DFT results

compound; space group; functional; rhodium electric field gradient (Vzz) [×10²¹ V/m²]; η of the EFG at Rh
monoclinic Br6IrRh; C2, No. 5; r2SCAN+rVV10; 1.45; 0.04